First-principles data

compound	symmetry	system	method	remark	result
ZnGaInO4	No. 10	Ag incorporated on the Ga sublattice (Ag_{Ga}), cation-ordered phase, lowest-total-energy configuration at each defect charge	hybrid DFT (HSE06)	the supercell may bias an open shell's anisotropy; not checked against measurements	ΔE_f (q = +1, E_F = E_VBM) at a hydrostatic volume change ΔV/V_0 = -1.5% 143 meV; ΔE_f (q = +1, E_F = E_VBM) at a hydrostatic volume change ΔV/V_0 = +1.5% -146 meV; E_form(ε_biax = -2%) − E_form(ε_biax = 0), (001) plane, q = +1, E_F = E_V 125 meV; E_form(ε_biax = +2%) − E_form(ε_biax = 0), (001) plane, q = +1, E_F = E_V -113 meV; change in defect formation energy at -1% strain under uniaxial stress along [100], charge state +1, Fermi level at the VBM -16 meV; change in defect formation energy at +1% strain under uniaxial stress along [100], charge state +1, Fermi level at the VBM 12 meV
GaN	-	Al–F complex (Al_{Ga}–F_{N}), energetically preferred configuration in each charge state	hybrid DFT (HSE06)	not checked against measurements	ΔE_f (q = +2, E_F = E_VBM) at a hydrostatic volume change ΔV/V_0 = -1.5% 100 meV; ΔE_f (q = +2, E_F = E_VBM) at a hydrostatic volume change ΔV/V_0 = +1.5% -102 meV; E_form(ε_biax = -2%) − E_form(ε_biax = 0), (001) plane, q = +2, E_F = E_V 327 meV; E_form(ε_biax = +2%) − E_form(ε_biax = 0), (001) plane, q = +2, E_F = E_V -93 meV; formation enthalpy change of the defect in charge state +2 with uniaxial loading along [100] to -1% strain, preferred orientation, Fermi energy at the valence-band edge 129 meV; formation enthalpy change of the defect in charge state +2 with uniaxial loading along [100] to +1% strain, preferred orientation, Fermi energy at the valence-band edge 9 meV
CuAu-I ordered InGaAs2	P-4m2	As on Ga's site, an ordered alloy, in its lowest form at each charge	hybrid DFT (HSE06)	not checked against measurements	ΔE_f (q = +2, E_F = E_VBM) at a hydrostatic volume change ΔV/V_0 = -1.5% 51 meV; ΔE_f (q = +2, E_F = E_VBM) at a hydrostatic volume change ΔV/V_0 = +1.5% -51 meV; E_form(ε_biax = -2%) − E_form(ε_biax = 0), (001) plane, q = +2, E_F = E_V 200 meV; E_form(ε_biax = +2%) − E_form(ε_biax = 0), (001) plane, q = +2, E_F = E_V -122 meV; ΔE_form (-1% strain, uniaxial stress ∥ [100] of tetragonal cell, q = +2, E_F at VBM) 125 meV; ΔE_form (+1% strain, uniaxial stress ∥ [100] of tetragonal cell, q = +2, E_F at VBM) 23 meV
zinc-blende SiGe	F-43m	Cd on Si's site, an ordered alloy, in its lowest form at each charge	hybrid DFT (HSE06)	the spin is unsure; not checked against measurements	hydrostatic strain-induced shift in formation energy for charge state q = 0 at ΔV/V = -1.5% 96 meV; hydrostatic strain-induced shift in formation energy for charge state q = 0 at ΔV/V = +1.5% -95 meV; formation energy relative to the unstrained crystal at -2% biaxial strain in the (001) plane, most stable orientation, defect charge 0 21 meV; formation energy relative to the unstrained crystal at +2% biaxial strain in the (001) plane, most stable orientation, defect charge 0 -242 meV; formation enthalpy change of the defect in charge state 0 with uniaxial loading along [110] to -1% strain, preferred orientation 7 meV; formation enthalpy change of the defect in charge state 0 with uniaxial loading along [110] to +1% strain, preferred orientation -91 meV
β-Ga2O3	-	Ca incorporated on the Ga sublattice (Ca_{Ga}), energetically preferred configuration in each charge state	hybrid DFT (HSE06)	not checked against measurements	ΔE_f (q = -1, E_F = E_VBM) at a hydrostatic volume change ΔV/V_0 = -1.5% 217 meV; ΔE_f (q = -1, E_F = E_VBM) at a hydrostatic volume change ΔV/V_0 = +1.5% -216 meV; E_form(ε_biax = -2%) − E_form(ε_biax = 0), (001) plane, q = -1, E_F = E_V 435 meV; E_form(ε_biax = +2%) − E_form(ε_biax = 0), (001) plane, q = -1, E_F = E_V -565 meV; change in defect formation energy at -1% strain under uniaxial stress along [100], charge state -1, Fermi level at the VBM 50 meV; change in defect formation energy at +1% strain under uniaxial stress along [100], charge state -1, Fermi level at the VBM -52 meV
Si	-	substitutional Bi impurity (Bi_{Si}), energetically preferred configuration in each charge state	hybrid DFT (HSE06)	-	ΔE_f (q = +1, E_F = E_VBM) at a hydrostatic volume change ΔV/V_0 = -1.5% 143 meV; ΔE_f (q = +1, E_F = E_VBM) at a hydrostatic volume change ΔV/V_0 = +1.5% -138 meV; E_form(ε_biax = -2%) − E_form(ε_biax = 0), (001) plane, q = +1, E_F = E_V 332 meV; E_form(ε_biax = +2%) − E_form(ε_biax = 0), (001) plane, q = +1, E_F = E_V -66 meV; change in defect formation energy at -1% strain under uniaxial stress along [110], charge state +1, Fermi level at the VBM 129 meV; change in defect formation energy at +1% strain under uniaxial stress along [110], charge state +1, Fermi level at the VBM -16 meV
W	Im-3m	vacancy of W	DFT-PBEsol	this method missed its lab check	change in defect formation energy at -1.5% volumetric strain under hydrostatic deformation -183 meV; change in defect formation energy at +1.5% volumetric strain under hydrostatic deformation 163 meV; strain-induced change in formation energy, (110) biaxial strain of -2% -358 meV; strain-induced change in formation energy, (110) biaxial strain of +2% 185 meV; change in defect formation energy at -1% strain under uniaxial stress along [100] -61 meV; change in defect formation energy at +1% strain under uniaxial stress along [100] 43 meV
TiN	-	B incorporated on the N sublattice (B_{N})	DFT-PBEsol	not checked against measurements	change in defect formation energy at -1.5% volumetric strain under hydrostatic deformation 86 meV; change in defect formation energy at +1.5% volumetric strain under hydrostatic deformation -85 meV; strain-induced change in formation energy, (001) biaxial strain of -2% 192 meV; strain-induced change in formation energy, (001) biaxial strain of +2% -171 meV; change in defect formation energy at -1% strain under uniaxial stress along [100] 40 meV; change in defect formation energy at +1% strain under uniaxial stress along [100] -36 meV
m-HfO2	-	Sc incorporated on the Hf sublattice (Sc_{Hf}), energetically preferred configuration in each charge state	hybrid DFT (HSE06)	not checked against measurements	ΔE_f (q = -1, E_F = E_VBM) at a hydrostatic volume change ΔV/V_0 = -1.5% 20 meV; ΔE_f (q = -1, E_F = E_VBM) at a hydrostatic volume change ΔV/V_0 = +1.5% -5 meV; E_form(ε_biax = -2%) − E_form(ε_biax = 0), (001) plane, q = -1, E_F = E_V 96 meV; E_form(ε_biax = +2%) − E_form(ε_biax = 0), (001) plane, q = -1, E_F = E_V -62 meV; change in defect formation energy at -1% strain under uniaxial stress along [100], charge state -1, Fermi level at the VBM 42 meV; change in defect formation energy at +1% strain under uniaxial stress along [100], charge state -1, Fermi level at the VBM -41 meV
alpha-Al2O3	No. 167	N incorporated on the O sublattice (N_{O}), energetically preferred configuration in each charge state	hybrid DFT (HSE06)	the supercell may bias an open shell's anisotropy; not checked against measurements	hydrostatic strain-induced shift in formation energy for charge state q = 0 at ΔV/V = -1.5% 57 meV; hydrostatic strain-induced shift in formation energy for charge state q = 0 at ΔV/V = +1.5% -56 meV; ΔE_form (-2% biaxial strain, (001) plane, q = 0) 116 meV; ΔE_form (+2% biaxial strain, (001) plane, q = 0) -127 meV; formation enthalpy change of the defect in charge state 0 with uniaxial loading along [100] to -1% strain, preferred orientation 10 meV; formation enthalpy change of the defect in charge state 0 with uniaxial loading along [100] to +1% strain, preferred orientation -43 meV
AlN	-	N–N complex (N_{i}–N_{i}), energetically preferred configuration in each charge state	hybrid DFT (HSE06)	not checked against measurements	ΔE_f (q = +2, E_F = E_VBM) at a hydrostatic volume change ΔV/V_0 = -1.5% 371 meV; ΔE_f (q = +2, E_F = E_VBM) at a hydrostatic volume change ΔV/V_0 = +1.5% -358 meV; E_form(ε_biax = -2%) − E_form(ε_biax = 0), (001) plane, q = +2, E_F = E_V 768 meV; E_form(ε_biax = +2%) − E_form(ε_biax = 0), (001) plane, q = +2, E_F = E_V -696 meV; formation enthalpy change of the defect in charge state +2 with uniaxial loading along [100] to -1% strain, preferred orientation, Fermi energy at the valence-band edge 9 meV; formation enthalpy change of the defect in charge state +2 with uniaxial loading along [100] to +1% strain, preferred orientation, Fermi energy at the valence-band edge -178 meV
GaAs	-	As on the Ga site (As_{Ga}), energetically preferred configuration in each charge state	hybrid DFT (HSE06)	-	ΔE_f (q = +2, E_F = E_VBM) at a hydrostatic volume change ΔV/V_0 = -1.5% 44 meV; ΔE_f (q = +2, E_F = E_VBM) at a hydrostatic volume change ΔV/V_0 = +1.5% -43 meV; E_form(ε_biax = -2%) − E_form(ε_biax = 0), (001) plane, q = +2, E_F = E_V 226 meV; E_form(ε_biax = +2%) − E_form(ε_biax = 0), (001) plane, q = +2, E_F = E_V 206 meV; change in defect formation energy at -1% strain under uniaxial stress along [110], charge state +2, Fermi level at the VBM 134 meV; change in defect formation energy at +1% strain under uniaxial stress along [110], charge state +2, Fermi level at the VBM 51 meV
θ-Al2Cu	-	P incorporated on the Al sublattice (P_{Al})	DFT-PBEsol	not checked against measurements	change in defect formation energy at -1.5% volumetric strain under hydrostatic deformation -24 meV; change in defect formation energy at +1.5% volumetric strain under hydrostatic deformation 24 meV; strain-induced change in formation energy, (001) biaxial strain of -2% -110 meV; strain-induced change in formation energy, (001) biaxial strain of +2% 126 meV; change in defect formation energy at -1% strain under uniaxial stress along [100] -19 meV; change in defect formation energy at +1% strain under uniaxial stress along [100] 24 meV
β-Si3N4	-	Si vacancy (V_{Si}), energetically preferred configuration in each charge state	hybrid DFT (HSE06)	the supercell may bias an open shell's anisotropy; not checked against measurements	ΔE_f (q = -1, E_F = E_VBM) at a hydrostatic volume change ΔV/V_0 = -1.5% -45 meV; ΔE_f (q = -1, E_F = E_VBM) at a hydrostatic volume change ΔV/V_0 = +1.5% 22 meV; E_form(ε_biax = -2%) − E_form(ε_biax = 0), (001) plane, q = -1, E_F = E_V -268 meV; E_form(ε_biax = +2%) − E_form(ε_biax = 0), (001) plane, q = -1, E_F = E_V 63 meV; formation enthalpy change of the defect in charge state -1 with uniaxial loading along [100] to -1% strain, preferred orientation, Fermi energy at the valence-band edge -112 meV; formation enthalpy change of the defect in charge state -1 with uniaxial loading along [100] to +1% strain, preferred orientation, Fermi energy at the valence-band edge -64 meV
bixbyite In2O3	No. 206	Sb incorporated on the In sublattice (Sb_{In}), energetically preferred configuration in each charge state	hybrid DFT (HSE06)	not checked against measurements	ΔE_f (q = +2, E_F = E_VBM) at a hydrostatic volume change ΔV/V_0 = -1.5% -18 meV; ΔE_f (q = +2, E_F = E_VBM) at a hydrostatic volume change ΔV/V_0 = +1.5% 15 meV; strain-induced change in formation energy of the defect in charge state +2 with the Fermi level at the valence band maximum, most favourable orientation, (001) biaxial strain of -2% 49 meV; strain-induced change in formation energy of the defect in charge state +2 with the Fermi level at the valence band maximum, most favourable orientation, (001) biaxial strain of +2% 82 meV; formation enthalpy change of the defect in charge state +2 with uniaxial loading along [110] to -1% strain, preferred orientation, Fermi energy at the valence-band edge -15 meV; formation enthalpy change of the defect in charge state +2 with uniaxial loading along [110] to +1% strain, preferred orientation, Fermi energy at the valence-band edge -13 meV
MgO	-	Tc incorporated on the Mg sublattice (Tc_{Mg}), energetically preferred configuration in each charge state	hybrid DFT (HSE06)	the supercell may bias an open shell's anisotropy; not checked against measurements	ΔE_f (q = +1, E_F = E_VBM) at a hydrostatic volume change ΔV/V_0 = -1.5% 47 meV; ΔE_f (q = +1, E_F = E_VBM) at a hydrostatic volume change ΔV/V_0 = +1.5% -42 meV; strain-induced change in formation energy of the defect in charge state +1 with the Fermi level at the valence band maximum, most favourable orientation, (001) biaxial strain of -2% 136 meV; strain-induced change in formation energy of the defect in charge state +1 with the Fermi level at the valence band maximum, most favourable orientation, (001) biaxial strain of +2% -69 meV; formation enthalpy change of the defect in charge state +1 with uniaxial loading along [110] to -1% strain, preferred orientation, Fermi energy at the valence-band edge 48 meV; formation enthalpy change of the defect in charge state +1 with uniaxial loading along [110] to +1% strain, preferred orientation, Fermi energy at the valence-band edge 17 meV
α-CaF2	-	H interstitial (H_{i}), energetically preferred configuration in each charge state	hybrid DFT (HSE06)	not checked against measurements	ΔE_f (q = -1, E_F = E_VBM) at a hydrostatic volume change ΔV/V_0 = -1.5% 68 meV; ΔE_f (q = -1, E_F = E_VBM) at a hydrostatic volume change ΔV/V_0 = +1.5% -67 meV; strain-induced change in formation energy of the defect in charge state -1 with the Fermi level at the valence band maximum, most favourable orientation, (001) biaxial strain of -2% 56 meV; strain-induced change in formation energy of the defect in charge state -1 with the Fermi level at the valence band maximum, most favourable orientation, (001) biaxial strain of +2% -260 meV; formation enthalpy change of the defect in charge state -1 with uniaxial loading along [110] to -1% strain, preferred orientation, Fermi energy at the valence-band edge 10 meV; formation enthalpy change of the defect in charge state -1 with uniaxial loading along [110] to +1% strain, preferred orientation, Fermi energy at the valence-band edge -31 meV
MnP-type NiSi	Pnma	Sc on Ni's site	DFT-PBEsol	not checked against measurements	change in defect formation energy at -1.5% volumetric strain under hydrostatic deformation 224 meV; change in defect formation energy at +1.5% volumetric strain under hydrostatic deformation -220 meV; strain-induced change in formation energy, (001) biaxial strain of -2% 204 meV; strain-induced change in formation energy, (001) biaxial strain of +2% -271 meV; change in defect formation energy at -1% strain under uniaxial stress along [100] 40 meV; change in defect formation energy at +1% strain under uniaxial stress along [100] -41 meV
B2 AlNi	No. 221	Mo incorporated on the Ni sublattice (Mo_{Ni})	DFT-PBEsol	not checked against measurements	change in defect formation energy at -1.5% volumetric strain under hydrostatic deformation 130 meV; change in defect formation energy at +1.5% volumetric strain under hydrostatic deformation -124 meV; strain-induced change in formation energy, (001) biaxial strain of -2% 84 meV; strain-induced change in formation energy, (001) biaxial strain of +2% -154 meV; change in defect formation energy at -1% strain under uniaxial stress along [100] 14 meV; change in defect formation energy at +1% strain under uniaxial stress along [100] -21 meV
HfSiO4	No. 141	oxygen divacancy (V_{O}–V_{O}), energetically preferred configuration in each charge state	hybrid DFT (HSE06)	the supercell may bias an open shell's anisotropy; not checked against measurements	ΔE_f (q = +1, E_F = E_VBM) at a hydrostatic volume change ΔV/V_0 = -1.5% -72 meV; ΔE_f (q = +1, E_F = E_VBM) at a hydrostatic volume change ΔV/V_0 = +1.5% 56 meV; E_form(ε_biax = -2%) − E_form(ε_biax = 0), (001) plane, q = +1, E_F = E_V -36 meV; E_form(ε_biax = +2%) − E_form(ε_biax = 0), (001) plane, q = +1, E_F = E_V -55 meV; formation enthalpy change of the defect in charge state +1 with uniaxial loading along [100] to -1% strain, preferred orientation, Fermi energy at the valence-band edge -30 meV; formation enthalpy change of the defect in charge state +1 with uniaxial loading along [100] to +1% strain, preferred orientation, Fermi energy at the valence-band edge -46 meV
rutile GeO2	No. 136	Y incorporated on the Ge sublattice (Y_{Ge}), energetically preferred configuration in each charge state	hybrid DFT (HSE06)	the supercell may bias an open shell's anisotropy; not checked against measurements	ΔE_f (q = +1, E_F = E_VBM) at a hydrostatic volume change ΔV/V_0 = -1.5% 402 meV; ΔE_f (q = +1, E_F = E_VBM) at a hydrostatic volume change ΔV/V_0 = +1.5% -394 meV; E_form(ε_biax = -2%) − E_form(ε_biax = 0), (001) plane, q = +1, E_F = E_V 576 meV; E_form(ε_biax = +2%) − E_form(ε_biax = 0), (001) plane, q = +1, E_F = E_V -504 meV; change in defect formation energy at -1% strain under uniaxial stress along [100], charge state +1, Fermi level at the VBM 64 meV; change in defect formation energy at +1% strain under uniaxial stress along [100], charge state +1, Fermi level at the VBM -84 meV
zircon-type ZrSiO4	-	Y incorporated on the Zr sublattice (Y_{Zr}), energetically preferred configuration in each charge state	hybrid DFT (HSE06)	not checked against measurements	ΔE_f (q = -1, E_F = E_VBM) at a hydrostatic volume change ΔV/V_0 = -1.5% 182 meV; ΔE_f (q = -1, E_F = E_VBM) at a hydrostatic volume change ΔV/V_0 = +1.5% -181 meV; E_form(ε_biax = -2%) − E_form(ε_biax = 0), (001) plane, q = -1, E_F = E_V 326 meV; E_form(ε_biax = +2%) − E_form(ε_biax = 0), (001) plane, q = -1, E_F = E_V -297 meV; formation enthalpy change of the defect in charge state -1 with uniaxial loading along [100] to -1% strain, preferred orientation, Fermi energy at the valence-band edge 75 meV; formation enthalpy change of the defect in charge state -1 with uniaxial loading along [100] to +1% strain, preferred orientation, Fermi energy at the valence-band edge -73 meV
GaP	-	Mg–H complex (Mg_{Ga}–H_{i}), energetically preferred configuration in each charge state	hybrid DFT (HSE06)	the pair may not be bound; not checked against measurements	ΔE_f (q = -2, E_F = E_VBM) at a hydrostatic volume change ΔV/V_0 = -1.5% 77 meV; ΔE_f (q = -2, E_F = E_VBM) at a hydrostatic volume change ΔV/V_0 = +1.5% -82 meV; strain-induced change in formation energy of the defect in charge state -2 with the Fermi level at the valence band maximum, most favourable orientation, (001) biaxial strain of -2% -70 meV; strain-induced change in formation energy of the defect in charge state -2 with the Fermi level at the valence band maximum, most favourable orientation, (001) biaxial strain of +2% -413 meV; formation enthalpy change of the defect in charge state -2 with uniaxial loading along [110] to -1% strain, preferred orientation, Fermi energy at the valence-band edge -119 meV; formation enthalpy change of the defect in charge state -2 with uniaxial loading along [110] to +1% strain, preferred orientation, Fermi energy at the valence-band edge -115 meV
ZrHfO4	No. 7	vacancy–H complex (V_{O}–H_{i}), ordered alloy, lowest-energy configuration for each charge state	hybrid DFT (HSE06)	the supercell may bias an open shell's anisotropy; not checked against measurements	ΔE_f (q = -2, E_F = E_VBM) at a hydrostatic volume change ΔV/V_0 = -1.5% 47 meV; ΔE_f (q = -2, E_F = E_VBM) at a hydrostatic volume change ΔV/V_0 = +1.5% -42 meV; E_form(ε_biax = -2%) − E_form(ε_biax = 0), (001) plane, q = -2, E_F = E_V -185 meV; change in defect formation energy at -1% strain under uniaxial stress along [100], charge state -2, Fermi level at the VBM -57 meV; change in defect formation energy at +1% strain under uniaxial stress along [100], charge state -2, Fermi level at the VBM 51 meV
fluorite-type CoSi2	-	Ga incorporated on the Co sublattice (Ga_{Co})	DFT-PBEsol	not checked against measurements	change in defect formation energy at -1.5% volumetric strain under hydrostatic deformation 176 meV; change in defect formation energy at +1.5% volumetric strain under hydrostatic deformation -175 meV; strain-induced change in formation energy, (001) biaxial strain of -2% 192 meV; strain-induced change in formation energy, (001) biaxial strain of +2% -188 meV; change in defect formation energy at -1% strain under uniaxial stress along [100] 28 meV; change in defect formation energy at +1% strain under uniaxial stress along [100] -28 meV
zinc-blende BN	-	Cr incorporated on the B sublattice (Cr_{B}), energetically preferred configuration in each charge state	hybrid DFT (HSE06)	not checked against measurements	ΔE_f (q = -1, E_F = E_VBM) at a hydrostatic volume change ΔV/V_0 = -1.5% 450 meV; ΔE_f (q = -1, E_F = E_VBM) at a hydrostatic volume change ΔV/V_0 = +1.5% -441 meV; strain-induced change in formation energy of the defect in charge state -1 with the Fermi level at the valence band maximum, most favourable orientation, (001) biaxial strain of -2% 754 meV; strain-induced change in formation energy of the defect in charge state -1 with the Fermi level at the valence band maximum, most favourable orientation, (001) biaxial strain of +2% -1228 meV; formation enthalpy change of the defect in charge state -1 with uniaxial loading along [110] to -1% strain, preferred orientation, Fermi energy at the valence-band edge 153 meV; formation enthalpy change of the defect in charge state -1 with uniaxial loading along [110] to +1% strain, preferred orientation, Fermi energy at the valence-band edge -320 meV
monoclinic ZrO2	P21/c	interstitial Zr, in its lowest form at each charge	hybrid DFT (HSE06)	a doubtful state; not checked against measurements	ΔE_f (q = +4, E_F = E_VBM) at a hydrostatic volume change ΔV/V_0 = -1.5% 376 meV; ΔE_f (q = +4, E_F = E_VBM) at a hydrostatic volume change ΔV/V_0 = +1.5% -462 meV; E_form(ε_biax = -2%) − E_form(ε_biax = 0), (001) plane, q = +4, E_F = E_V 175 meV; E_form(ε_biax = +2%) − E_form(ε_biax = 0), (001) plane, q = +4, E_F = E_V -491 meV; change in defect formation energy at -1% strain under uniaxial stress along [100], charge state +4, Fermi level at the VBM 15 meV; change in defect formation energy at +1% strain under uniaxial stress along [100], charge state +4, Fermi level at the VBM -33 meV
Ir	-	lattice vacancy (V_{Ir})	DFT-PBEsol	this method missed its lab check	change in defect formation energy at -1.5% volumetric strain under hydrostatic deformation -200 meV; change in defect formation energy at +1.5% volumetric strain under hydrostatic deformation 179 meV; strain-induced change in formation energy, (111) biaxial strain of -2% -473 meV; strain-induced change in formation energy, (111) biaxial strain of +2% 289 meV; change in defect formation energy at -1% strain under uniaxial stress along [100] -63 meV; change in defect formation energy at +1% strain under uniaxial stress along [100] 47 meV
Rh	-	substitutional Ge impurity (Ge_{Rh})	DFT-PBEsol	this method missed its lab check	change in defect formation energy at -1.5% volumetric strain under hydrostatic deformation 11 meV; change in defect formation energy at +1.5% volumetric strain under hydrostatic deformation -14 meV; strain-induced change in formation energy, (111) biaxial strain of -2% -6 meV; strain-induced change in formation energy, (111) biaxial strain of +2% -56 meV; change in defect formation energy at -1% strain under uniaxial stress along [100] -1 meV; change in defect formation energy at +1% strain under uniaxial stress along [100] -7 meV
rutile SnO2	No. 136	Ga–vacancy complex (Ga_{Sn}–V_{O}), energetically preferred configuration in each charge state	hybrid DFT (HSE06)	not checked against measurements	ΔE_f (q = +1, E_F = E_VBM) at a hydrostatic volume change ΔV/V_0 = -1.5% -75 meV; ΔE_f (q = +1, E_F = E_VBM) at a hydrostatic volume change ΔV/V_0 = +1.5% 58 meV; E_form(ε_biax = -2%) − E_form(ε_biax = 0), (001) plane, q = +1, E_F = E_V -201 meV; E_form(ε_biax = +2%) − E_form(ε_biax = 0), (001) plane, q = +1, E_F = E_V 95 meV; formation enthalpy change of the defect in charge state +1 with uniaxial loading along [100] to -1% strain, preferred orientation, Fermi energy at the valence-band edge -19 meV; formation enthalpy change of the defect in charge state +1 with uniaxial loading along [100] to +1% strain, preferred orientation, Fermi energy at the valence-band edge 10 meV
4H-SiC	-	Fe incorporated on the Si sublattice (Fe_{Si}), energetically preferred configuration in each charge state	hybrid DFT (HSE06)	not checked against measurements	ΔE_f (q = -1, E_F = E_VBM) at a hydrostatic volume change ΔV/V_0 = -1.5% 103 meV; ΔE_f (q = -1, E_F = E_VBM) at a hydrostatic volume change ΔV/V_0 = +1.5% -102 meV; E_form(ε_biax = -2%) − E_form(ε_biax = 0), (001) plane, q = -1, E_F = E_V 154 meV; E_form(ε_biax = +2%) − E_form(ε_biax = 0), (001) plane, q = -1, E_F = E_V -353 meV; formation enthalpy change of the defect in charge state -1 with uniaxial loading along [100] to -1% strain, preferred orientation, Fermi energy at the valence-band edge -21 meV; formation enthalpy change of the defect in charge state -1 with uniaxial loading along [100] to +1% strain, preferred orientation, Fermi energy at the valence-band edge -88 meV
zinc-blende AlAs	F-43m	Si on Al's site, in its lowest form at each charge	hybrid DFT (HSE06)	not checked against measurements	ΔE_f (q = +1, E_F = E_VBM) at a hydrostatic volume change ΔV/V_0 = -1.5% -30 meV; ΔE_f (q = +1, E_F = E_VBM) at a hydrostatic volume change ΔV/V_0 = +1.5% 30 meV; E_form(ε_biax = -2%) − E_form(ε_biax = 0), (001) plane, q = +1, E_F = E_V 34 meV; E_form(ε_biax = +2%) − E_form(ε_biax = 0), (001) plane, q = +1, E_F = E_V 170 meV; change in defect formation energy at -1% strain under uniaxial stress along [110], charge state +1, Fermi level at the VBM 51 meV; change in defect formation energy at +1% strain under uniaxial stress along [110], charge state +1, Fermi level at the VBM 42 meV